{"compound": "α-cristobalite SiO2(101) with 4.9 single silanols per nm²", "system": "band of the bend of OH bonded to Hf (mixed with the bend of OH bonded to Hf and Si; one mode per cell) at the reacting site after the step Hf-O-H* + SiCl4 → Hf-O-SiCl3* + HCl (earlier: HfCl4 binds at O-H and loses Cl as HCl, then H2O replaces the grafted group's Cl with OH, releasing HCl (three times)), 1.6 nm² cell", "method": "r2SCAN+rVV10", "remark": "not checked against measurements; the product may have lower forms; less sure, as it couples to atoms that were held", "infrared band strength per cell for out-of-plane polarisation [km/mol]": 15}